First-principles data

| compound | symmetry | theory | N(E) within ~0.4 eV of EF [states/eV per atom] |
|---|---|---|---|
| Sr7Au3 | P6_3mc | PBEsol | 0.802 |